With N12, we obtain for the (100) surface plane of Cs₂SnCl₄Br₂ in I4/mmm, #139 (film thickness 11.3 Å) (remark: doubtful: it includes the strain energy of another functional's geometry) an E_surf of 0.0 J/m^2.
With PBEsol, we obtain for Na₃HgF₆ in R3, #146 (remark: doubtful: the average over energy may be far from the value at the Fermi level itself, and can even change the other way) an electronic DOS in a window of about ±0.4 eV centered on the Fermi energy of 0.550 states/eV per atom.
Calculations on a zinc dopant on a palladium site (Zn(Pd)) (site 2 of 4) in YMn₂Pd₉ in P4/mmm, #123 (1 in every 18 substituted) with r2SCAN (remark: not the ground state) yield an energy of substitution of -0.8 eV.
Calculations on a (100) film of Sc₂ZrIn (~13 Å thick ({110} of the parent tetragonal lattice)) with r2SCAN yield a work function φ of 3.5 eV.
Calculations on the (110) surface of LaTa2Ru3 in P4/mmm (6.6 Å film) with TM yield a work function φ of 3.8 eV.
Calculations on the (101) surface plane of Hf₅SnSb₂ in I4/mcm, #140 (film thickness 7.5 Å) with r2SCAN yield a work function φ of 3.9 eV.
With vdW-DF-cx, we obtain for the (100) surface of LaRhNiSi2 in P4/nmm (6.1 Å film) (remark: doubtful: it includes the strain energy of another functional's geometry) an E_surf of 1.9 J/m^2.
Calculations on YLuNi₂In₄ in Amm2, #38 with r2SCAN yield a B0 of 92 GPa.
Calculations on neutral aluminum on the silver site (Al(Ag)) (site 4 of 4) in Ag₂Al in Cm, #8 (Al-rich environment, 36 atoms per supercell) with HSE06 (remark: doubtful: it includes the strain energy of another functional's geometry) yield a formation enthalpy of 0.0 eV.
Calculations on Pb6S5Te in C2/m with r2SCAN+SOC yield a theoretical band gap Eg of 0.2 eV.
Calculations on Ge substituting for Ga in Ti2Ni4CdGa in P4/mmm (1 in 4) with r2SCAN+SOC yield an electronic DOS in a window of about ±0.4 eV centered on the Fermi energy of 0.972 states/eV per atom.
Calculations on the (010) surface of MgCd2STe2 in Cm (11.0 Å film) with HSE06 yield a CBM depth below vacuum of 3.6 eV.